Crystal  Case  Theory  Remark  Result
step MoBr4* + H* → MoBr3* + HBr* on Mo(110) with a preadsorbed H coverage of 10.7 nm⁻²  1.12 nm² of surface per periodic cell  harmonic transition-state theory on optB88-vdW//rev-vdW-DF2  the same calculation in rev-vdW-DF2 missed its lab check on clean surfaces' barriers; it may split as it lands; the barrier may be too high, as the path starts above the reactants' lowest state; no saddle, and the path may rise further; may be too fast, as any rise to the separated fragments isn't counted  log10 of the forward reaction rate per site in s⁻¹ at unit coverages and 200 °C -19.7; log10 of the forward reaction rate per site in s⁻¹ at unit coverages and 300 °C -13.7; log10 of the forward reaction rate per site in s⁻¹ at unit coverages and 400 °C -9.5
the reaction Zr(CH3CH(CH2)CH3)Cp2Cl* → Zr(CH3C(CH2)CH3)Cp2Cl* + H* on Al-terminated D023-ZrAl3(110)  -  harmonic transition-state theory on optB88-vdW//rev-vdW-DF2  the same calculation in rev-vdW-DF2 missed its lab check on barriers  log10(k_1/s⁻¹), forward step, T = 200 °C 2.8; log10(k_1/s⁻¹), forward step, T = 300 °C 4.6; log10(k_1/s⁻¹), forward step, T = 400 °C 5.9; 300 °C reverse rate constant per site at unit coverages, log10(k/s⁻¹) 5.4